Simulation summary

formula, case, method, remark, result
V_O near the SiO2/Al0.25Ga0.75N interface on the polar faces of Al0.25Ga0.75N, "interface 1, a-SiO2 on the metal face of Al0.25Ga0.75N(0001), 1.4 Å into the SiO2, Ga/Si coordination 1/2", TASK, one site in one model; includes a wider rearrangement of the stack; not converged with the cell's size; the same calculation in HSE06 missed its lab check, +2/0 trap level above the Al0.25Ga0.75N valence band edge 2.41 eV; 0/-2 trap level above the Al0.25Ga0.75N valence band edge 2.88 eV
Al on Si's site near the interface of Si3N4 on the polar faces of Al0.25Ga0.75N, "0.8 Å into the amorphous Si3N4 from interface 2, the N face, (000-1), of Al0.25Ga0.75N against Si3N4, at a site bonded to 4 N", HSE, one site in one model; this method missed its lab check, "0/-1 trap level above the Al0.25Ga0.75N valence band edge 1.03 eV; (0/-1) charge transition level below the CBM of Al0.25Ga0.75N 2.69 eV; Et − Ev (0/-1), a-Si3N4 0.50 eV; CTL (0/-1) depth below the a-Si3N4 CBM 3.94 eV"